Computed values

- low-density amorphous InGaZnO$_{4}$ (5.24 g/cm³), O atom (bonded to 3 In and 1 Zn at 2.10 to 2.29 Å), quenched sample no. 3, free of defects: HSE06 on r2SCAN geometries (remark: such values missed their lab check; a learned potential made the glass) electric quadrupole coupling constant C_Q of the O-17 nucleus 1.21 MHz
- amorphous oxide of In and Ga in the atomic ratio 1:1, O atom (bonded to 3 In and 1 Ga; to 2 In and 1 Ga without the defect; 3.84 Å from the defect) at an O vacancy (charge 0; the missing O was bonded to 1 In and 2 Ga; nearest metals Ga at 1.7 Å, Ga at 1.7 Å, In at 2.5 Å, In at 2.9 Å and Ga at 3.2 Å): HSE06 on r2SCAN geometries (remark: such values missed their lab check; a learned potential made the glass) electric quadrupole coupling constant C_Q of the O-17 nucleus -2.22 MHz
- amorphous indium gallium zinc oxide with an atomic ratio of In:Ga:Zn = 2:1:1, O atom (bonded to 2 In and 1 Ga; 3.90 Å from the defect) at interstitial H (charge -1; as a hydroxyl; nearest metals Ga at 2.5 Å, Ga at 2.6 Å, In at 2.8 Å, Ga at 3.1 Å and Ga at 3.1 Å): LAK on r2SCAN geometries (remark: such values missed their lab check; a learned potential made the glass; it may ionize in a larger cell; metals trap two of the electrons, and in HSE06 such forms are almost never as stable as charge +1; includes a lasting rearrangement of the glass) electric quadrupole coupling constant C_Q of the O-17 nucleus 4.80 MHz
- amorphous indium gallium zinc oxide with an atomic ratio of In:Ga:Zn = 1:3:2, O atom (bonded to 2 Ga and 1 Zn; 3.31 Å from the defect) at interstitial H (charge +1; as a hydroxyl; nearest metals Zn at 2.4 Å, Zn at 2.5 Å, In at 2.6 Å, Ga at 2.6 Å and In at 2.7 Å): LAK on r2SCAN geometries (remark: such values missed their lab check; a learned potential made the glass) electric quadrupole coupling constant C_Q of the O-17 nucleus 5.40 MHz
- amorphous Ga-Zn oxide (Ga:Zn = 1:1), O atom (bonded to 1 Ga and 3 Zn; 3.04 Å from the defect) at interstitial H (charge -1; as H on metal; nearest metals Zn at 1.7 Å, Zn at 1.9 Å, Zn at 2.3 Å, Zn at 2.8 Å and Zn at 3.0 Å): DFT (r2SCAN) (remark: such values missed their lab check; a learned potential made the glass; usually not the lowest form at this charge; includes a lasting rearrangement of the glass) electric quadrupole coupling constant C_Q of the O-17 nucleus -2.82 MHz, η$_{Q}$ 0.87
- amorphous oxide of In and Ga in the atomic ratio 3:1, O atom (bonded to 3 In; to 4 In without the defect; 3.50 Å from the defect) at an O vacancy (charge +2; the missing O was bonded to 2 In and 1 Ga; nearest metals In at 2.4 Å, In at 2.5 Å, Ga at 3.0 Å, In at 3.2 Å and Ga at 3.4 Å): LAK on r2SCAN geometries (remark: such values missed their lab check; a learned potential made the glass) electric quadrupole coupling constant C_Q of the O-17 nucleus 2.54 MHz
- amorphous In-Zn oxide (In:Zn = 1:3), O atom (bonded to 1 In and 3 Zn at 1.93 to 2.15 Å), defect-free, quenched sample 1: DFT (r2SCAN) (remark: such values missed their lab check; a learned potential made the glass) electric quadrupole coupling constant C_Q of the O-17 nucleus 1.77 MHz, η$_{Q}$ 0.75
- amorphous indium gallium zinc oxide with an atomic ratio of In:Ga:Zn = 2:1:2, O atom (bonded to 2 In and 2 Zn; 2.79 Å from the defect) at an O vacancy holding one H (charge -1; as H on metal; the missing O was bonded to 2 Ga and 1 Zn; nearest metals Zn at 1.7 Å, Ga at 1.8 Å, Ga at 2.6 Å, Zn at 2.9 Å and In at 3.2 Å): DFT (r2SCAN) (remark: such values missed their lab check; a learned potential made the glass; it may ionize in a larger cell; metals trap two of the electrons, and in HSE06 such forms are almost never as stable as charge +1; includes a lasting rearrangement of the glass) electric quadrupole coupling constant C_Q of the O-17 nucleus -1.93 MHz, η$_{Q}$ 0.18
- amorphous indium gallium zinc oxide with an atomic ratio of In:Ga:Zn = 3:1:2, O atom (bonded to 1 Ga and 3 Zn; to 1 Ga and 2 Zn without the defect; 3.96 Å from the defect) at an O vacancy (charge +2; the missing O was bonded to 1 In and 3 Zn; nearest metals Zn at 2.2 Å, In at 2.3 Å, Zn at 2.5 Å, Zn at 2.5 Å and Zn at 3.4 Å): DFT (r2SCAN) (remark: such values missed their lab check; a learned potential made the glass) electric quadrupole coupling constant C_Q of the O-17 nucleus 5.30 MHz, η$_{Q}$ 0.18
- amorphous indium gallium zinc oxide with an atomic ratio of In:Ga:Zn = 4:1:1, O atom (bonded to 2 In and 2 Ga; to 1 In and 2 Ga without the defect; 2.67 Å from the defect) at an O vacancy holding two H (charge 0; as two H on metals; the missing O was bonded to 3 In and 1 Ga; nearest metals In at 2.2 Å, In at 2.2 Å, In at 2.2 Å, Ga at 2.3 Å and In at 3.1 Å): LAK on r2SCAN geometries (remark: such values missed their lab check; a learned potential made the glass) electric quadrupole coupling constant C_Q of the O-17 nucleus 2.26 MHz
- amorphous In-Zn oxide (In:Zn = 1:5), O atom (bonded to 1 In and 3 Zn; 3.13 Å from the defect) at interstitial H (charge -1; as H on metal; nearest metals Zn at 1.7 Å, Zn at 1.7 Å, In at 2.7 Å, In at 3.0 Å and Zn at 3.0 Å): LAK on r2SCAN geometries (remark: such values missed their lab check; a learned potential made the glass; usually not the lowest form at this charge) electric quadrupole coupling constant C_Q of the O-17 nucleus -1.79 MHz
- non-crystalline In$_{2}$O$_{3}$, O atom (bonded to 3 In; 2.83 Å from the defect) at interstitial H (charge +1; as a hydroxyl; nearest metals In at 2.6 Å, In at 2.6 Å, In at 2.6 Å, In at 3.1 Å and In at 3.5 Å): DFT (r2SCAN) (remark: such values missed their lab check; a learned potential made the glass) electric quadrupole coupling constant C_Q of the O-17 nucleus 5.18 MHz, η$_{Q}$ 0.44
- amorphous In-Ga-Zn oxide (In:Ga:Zn = 1:1:2), O atom (neighbours Zn at 1.88 Å (which has 4 O), Zn at 1.90 Å (4 O), In at 2.13 Å (5 O); 3.12 Å from the defect) at an O vacancy holding one H (charge -1; as H on metal; the missing O was bonded to 1 In, 1 Ga and 2 Zn; nearest metals Zn at 2.1 Å, In at 2.3 Å, Zn at 2.3 Å, Ga at 2.5 Å and Ga at 3.4 Å): LAK on r2SCAN geometries (remark: such values missed their lab check; a learned potential made the glass; metals trap two of the electrons, and in HSE06 such forms are almost never as stable as charge +1; includes a lasting rearrangement of the glass) electric quadrupole coupling constant C_Q of the O-17 nucleus 3.11 MHz, η$_{Q}$ 0.72